Simulation summary

Ba4CoCuAg2N2 in I4/mmm / DFT-PBEsol / calculated Eg: 0.00 eV
Mg4IrPdIn2 in P-6m2, hexagonal, same cell size and shape as Mg4IrNiIn2 / HSE12s / calculated Eg: 0.00 eV
MgHg4SeTe4 in R3m, rhombohedral / DFT-HSE06 / calculated Eg: 0.00 eV
TiWSi2C4 in P3m1 / r2SCAN+SOC / calculated Eg: 0.00 eV
MgPb3Sn2Se6 in P3m1, trigonal, +5.4% [11-20]/[1-100] shear strain / DFT-HSE06 (remark: doubtful: the cells may differ in a second way, such as a distortion that only some of them made, so their differences needn't come from the stated change) / calculated Eg: 0.21 eV
Ca3Ga2P4 in C2/c, monoclinic / DFT (LDA) / calculated Eg: 0.85 eV
Al4SbAs3 in P21, monoclinic / HSE03 / calculated Eg: 0.52 eV
InVO4 in I41/a, tetragonal, same cell size and shape as ScVO4 / HISS / calculated Eg: 4.10 eV